NbNi₁₂Sn₃ (space group P4/mmm) by DFT-r2SCAN → E_f -0.17 eV/atom
Ge₄NP₁₅Si₄Zn₈ (space group P1) by r2SCANh → theoretical E_g (with SOC) 1.82 eV, density ρ 3.90 g/cm3, energy above the convex hull of competing phases 66 meV atom⁻¹
(201) Mg₁₅S₈SnTe₈ surface (space group C2) by DFT-r2SCAN → surface energy per unit area 0.45 J/m2
Ag2GeS3 (space group Cmc21) by DFT-r2SCAN → density ρ 4.75 g/cm3, energy above the convex hull of competing phases 5 meV atom⁻¹, energy of cohesion 3.36 eV/atom; vs experiment: density 4.828 g/cm³ (orthorhombic, calculated from lattice parameters, X-ray)